ordered In0.125Al0.875N in Cm, Mn_i center, ordered phase of the alloy by r²SCAN (remark: this charge state isn't settled) -> manganese Bader net charge at a total defect charge of +3 1.38 e